DFT (r2SCAN) gives CaAg2Al (No. 166) a mean Bader basin volume (Ca) of 15.1 Å³, a mean Bader basin volume (Ag) of 28.4 Å³ and a mean Bader basin volume (Al) of 16.8 Å³. r²SCAN+rVV10 predicts that C8H8Cl2N4 (No. 2) has a mean Bader basin volume (C) of 7.6 Å³, a mean Bader basin volume (H) of 6.3 Å³, a mean Bader basin volume (N) of 14.9 Å³ and a mean Bader basin volume (Cl) of 28.1 Å³. DFT (r2SCAN) gives Rb5Tl9 (No. 189) a mean Bader basin volume (Rb) of 35.4 Å³ and a mean Bader basin volume (Tl) of 42.4 Å³. r²SCAN+rVV10 predicts that HgRe2O8 (No. 147) has a mean Bader basin volume (Hg) of 17.4 Å³, a mean Bader basin volume (Re) of 12.2 Å³ and a mean Bader basin volume (O) of 17.4 Å³. DFT (r2SCAN) predicts that ScIr2Al (P4/mmm) has a mean Bader basin volume (Sc) of 8.7 Å³, a mean Bader basin volume (Ir) of 22.9 Å³ and a mean Bader basin volume (Al) of 5.2 Å³. DFT (r2SCAN) gives Hf2AlGe3 (No. 38) a mean Bader basin volume (Hf) of 14.7 Å³, a mean Bader basin volume (Al) of 12.5 Å³ and a mean Bader basin volume (Ge) of 21.3 Å³. DFT (r2SCAN) gives ordered Nb3In0.5Al0.5 (No. 200) a mean Bader basin volume (Nb) of 18.1 Å³, a mean Bader basin volume (In) of 20.8 Å³ and a mean Bader basin volume (Al) of 14.8 Å³. DFT (r2SCAN) gives Na7O2I3 (No. 139) a mean Bader basin volume (Na) of 9.6 Å³, a mean Bader basin volume (O) of 22.4 Å³ and a mean Bader basin volume (I) of 53.9 Å³. DFT (r2SCAN) gives Ca2IrZnN (P4/mmm) a mean Bader basin volume (Ca) of 13.4 Å³, a mean Bader basin volume (Ir) of 27.5 Å³, a mean Bader basin volume (Zn) of 28.3 Å³ and a mean Bader basin volume (N) of 11.8 Å³. DFT (r2SCAN) gives V3Cr2Mn (P4/mmm) a mean Bader basin volume (V) of 11.4 Å³, a mean Bader basin volume (Cr) of 13.9 Å³ and a mean Bader basin volume (Mn) of 14.6 Å³. DFT (r2SCAN) predicts that CuSeO4 (copper selenate) (No. 11) has a mean Bader basin volume (Cu) of 9.2 Å³, a mean Bader basin volume (Se) of 8.4 Å³ and a mean Bader basin volume (O) of 13.9 Å³. DFT (r2SCAN) gives Ca2LaPt2 (No. 11) a mean Bader basin volume (Ca) of 16.2 Å³, a mean Bader basin volume (La) of 27.2 Å³ and a mean Bader basin volume (Pt) of 39.7 Å³. r²SCAN+rVV10 gives PdCr(NH3)4O4 (No. 141) a mean Bader basin volume (Pd) of 21.2 Å³, a mean Bader basin volume (Cr) of 7.5 Å³, a mean Bader basin volume (O) of 18.6 Å³, a mean Bader basin volume (N) of 14.9 Å³ and a mean Bader basin volume (H) of 2.9 Å³. DFT (r2SCAN) gives Gd2H4Se (No. 166) a mean Bader basin volume (Gd) of 15.9 Å³, a mean Bader basin volume (H) of 8.0 Å³ and a mean Bader basin volume (Se) of 27.5 Å³. r²SCAN+rVV10 gives RbAuPSe2S (No. 12) a mean Bader basin volume (Rb) of 27.1 Å³, a mean Bader basin volume (Au) of 29.8 Å³, a mean Bader basin volume (P) of 13.1 Å³, a mean Bader basin volume (Se) of 29.6 Å³ and a mean Bader basin volume (S) of 32.5 Å³. DFT (r2SCAN) gives Ca2Cu3Ge2 (C2/m) a mean Bader basin volume (Ca) of 13.7 Å³, a mean Bader basin volume (Cu) of 17.2 Å³ and a mean Bader basin volume (Ge) of 23.9 Å³. DFT (r2SCAN) gives Sr6CrN5 (P63/mcm) a mean Bader basin volume (Sr) of 19.8 Å³, a mean Bader basin volume (Cr) of 21.3 Å³ and a mean Bader basin volume (N) of 21.8 Å³. r²SCAN+rVV10 gives RbYGeS3 (No. 11) a mean Bader basin volume (Rb) of 27.7 Å³, a mean Bader basin volume (Y) of 14.2 Å³, a mean Bader basin volume (Ge) of 17.9 Å³ and a mean Bader basin volume (S) of 33.1 Å³. r²SCAN+U predicts that RbMgTiF6 (No. 74) has a mean Bader basin volume (Rb) of 30.2 Å³, a mean Bader basin volume (Mg) of 4.4 Å³, a mean Bader basin volume (Ti) of 8.0 Å³ and a mean Bader basin volume (F) of 15.7 Å³. DFT (r2SCAN) predicts that Sc5Rh4Pt (No. 123) has a mean Bader basin volume (Sc) of 10.1 Å³, a mean Bader basin volume (Rh) of 23.2 Å³ and a mean Bader basin volume (Pt) of 24.6 Å³. DFT (r2SCAN) gives Sc4O (Pm-3m) a mean Bader basin volume (Sc) of 20.5 Å³ and a mean Bader basin volume (O) of 13.3 Å³. DFT (r2SCAN) predicts that Hf2ON2 (No. 13) has a mean Bader basin volume (Hf) of 10.6 Å³, a mean Bader basin volume (O) of 12.6 Å³ and a mean Bader basin volume (N) of 14.3 Å³. r²SCAN+U gives LaCrUO6 (No. 163) a mean Bader basin volume (La) of 19.4 Å³, a mean Bader basin volume (Cr) of 7.8 Å³, a mean Bader basin volume (U) of 14.3 Å³ and a mean Bader basin volume (O) of 14.7 Å³. DFT (r2SCAN) gives Y2Mn3Si5 (No. 128) a mean Bader basin volume (Y) of 14.5 Å³, a mean Bader basin volume (Mn) of 12.5 Å³ and a mean Bader basin volume (Si) of 17.8 Å³.